At the HSE06 ΔSCF level, an O atom (bonded to 2 Si at 1.67 to 1.68 Å with an angle of 168°; 1.7 Å from the defect's centre; 2.5 Å into the amorphous SiO2 from the Si/SiO2 interface at the channel's upper face) at interstitial H (charge +1; 1.0 Å into the amorphous SiO2 from the Si/SiO2 interface at the channel's upper face) in a stack of ZrO<sub>2</sub>/SiO<sub>2</sub> on a (001)-oriented silicon substrate (remark: atoms' shifts narrowly missed their lab check; one small model of the interface) shows a core-level O 1s binding-energy shift (relative to the mean line inside the amorphous SiO2 on the channel's upper face without the defect) of 0.85 eV. According to r2SCAN+rVV10, the short-circuited Mo(110)/Pca2_1-HfO<sub>2</sub>(001)/Mo(110) heterostructure (8 cation planes thick, bcc Mo strained to fit the film, abrupt single-domain model, polarization counted from cubic fluorite, with 1/2 H added for each outermost cation at its top interface, polarized toward the top interface) (remark: the same calculation in HSE06 missed its lab check) has an electron barrier (interface that the polarization points away from) of 1.93 eV, an electron barrier (interface that the polarization points toward) of 2.25 eV, a hole barrier (interface that the polarization points away from) of 3.04 eV and a hole barrier (interface that the polarization points toward) of 2.72 eV.